Calculated properties

Formula, Space group, Case, Method, Calculated widest gap near the Fermi level [eV], Calculated gap between filled and empty levels [eV]
ordered Cu3Ta0.5Nb0.5Se4, No. 119, "point defect Sb(Se) (next to 3 Cu and 1 Ta), 1-in-16 replacement", DD-r²SCANH, 1.505, 0.000
ordered W0.75Mo0.25SeTe, No. 187, "neutral point defect Mo(W) (next to 3 Se and 3 Te), 48-site supercell", RS-DDH, 0.910, 0.910